Calculated properties

According to r²SCAN ΔSCF on r²SCAN+rVV10 geometries, a surface Hf atom (bonded to 6 O, and to S of the adsorbate; 1.1 Å below the adsorbate-free surface's top heavy atom) beside intact adsorbed EtSH on monoclinic HfO2(001) hydroxylated to 7.6 bridged OH groups/nm² (at a coverage of 0.95/nm²) (remark: its lab check passed, but had no case like this; less sure for a transition metal in a compound) has a Hf 4f7/2 binding energy shift relative to the substrate peak of -0.06 eV, a Hf 4f7/2 BE shift from the substrate line (initial-state part only) of -0.18 eV and a final-state (screening) contribution to the Hf 4f7/2 binding energy shift from the substrate line of 0.12 eV.